First-principles data

| Compound | Space group | Functional | Result |
|---|---|---|---|
| tetragonal Li2HgSiO4 | I-42m, No. 121 | r2SCAN | theoretical density 5.74 g/cm^3; signed distance to the hull of all other phases (positive above) 22 meV/atom; atomisation energy per atom 4.59 eV/atom |
| LiAl7As6S2 | Pmc21 | r²SCAN+rVV10 | theoretical density 3.34 g/cm^3; signed distance to the hull of all other phases (positive above) 20 meV/atom; atomisation energy per atom 4.08 eV/atom |
| orthorhombic LuNiAl4 | Cmcm, No. 63 | r2SCAN | theoretical density 5.73 g/cm^3; signed distance to the hull of all other phases (positive above) 8 meV/atom; atomisation energy per atom 4.44 eV/atom; N(EF) 0.30 per eV per atom |
| CuPSe2 | C2/c | r²SCAN+rVV10 | theoretical density 4.86 g/cm^3; atomisation energy per atom 3.45 eV/atom |
| CdAl3SnAs5 | P1 | r²SCAN+rVV10 | theoretical density 4.64 g/cm^3; signed distance to the hull of all other phases (positive above) 10 meV/atom; atomisation energy per atom 3.56 eV/atom |
| orthorhombic LiBiO3 | Pnna, No. 52 | r²SCAN+rVV10 | theoretical density 7.29 g/cm^3; signed distance to the hull of all other phases (positive above) 15 meV/atom; atomisation energy per atom 3.93 eV/atom |
| Ru2Pt | R-3m | r2SCAN | theoretical density 15.58 g/cm^3; signed distance to the hull of all other phases (positive above) 27 meV/atom; N(EF) 1.08 per eV per atom |
| Lu7HfW11SbO48 | P1 | r2SCAN | theoretical density 8.23 g/cm^3; signed distance to the hull of all other phases (positive above) 19 meV/atom; atomisation energy per atom 6.64 eV/atom |
| TaNiGa | Pnma | r2SCAN | theoretical density 12.20 g/cm^3; signed distance to the hull of all other phases (positive above) 50 meV/atom; atomisation energy per atom 5.50 eV/atom; N(EF) 0.17 per eV per atom |
| Li2CaLuMgAlN4 | P21/c | r2SCAN | theoretical density 4.96 g/cm^3; signed distance to the hull of all other phases (positive above) 37 meV/atom; atomisation energy per atom 4.63 eV/atom |
| InGa2AlAs4 | I-42m | r²SCAN+rVV10 | theoretical density 5.06 g/cm^3; signed distance to the hull of all other phases (positive above) 13 meV/atom; atomisation energy per atom 3.54 eV/atom |
| monoclinic NiIr3O6 | P2/m, No. 10 | r2SCAN | theoretical density 11.07 g/cm^3; signed distance to the hull of all other phases (positive above) 147 meV/atom; atomisation energy per atom 5.10 eV/atom; N(EF) 0.29 per eV per atom |
| monoclinic NbV3O10 | P21, No. 4 | r2SCAN | theoretical density 3.11 g/cm^3; signed distance to the hull of all other phases (positive above) 27 meV/atom; atomisation energy per atom 6.06 eV/atom |
| rhombohedral Na3Lu4YAg2O10 | R-3m, No. 166 | r2SCAN | theoretical density 7.17 g/cm^3 |
| monoclinic CdSn2O2(PO4)2 | P21/c, No. 14 | r²SCAN+rVV10 | theoretical density 5.07 g/cm^3; signed distance to the hull of all other phases (positive above) 51 meV/atom; atomisation energy per atom 4.99 eV/atom |
| CaTi4O6 | Cmcm | r2SCAN | theoretical density 4.83 g/cm^3; signed distance to the hull of all other phases (positive above) 82 meV/atom; atomisation energy per atom 6.46 eV/atom; N(EF) 0.23 per eV per atom |